{"formula": "NiCoMo2", "sg": "I4/mmm, no. 139", "case": "neutral molybdenum on the cobalt site (Mo_Co), 32 atoms per supercell", "xc": "r²SCAN+rVV10", "density of electronic states g(E) within roughly 0.4 eV on either side of the Fermi level [states/eV per atom]": 0.692, "near-E_F spin polarization [%]": 16.56, "maximum spin magnetic moment on a single atom [μB]": 1.458}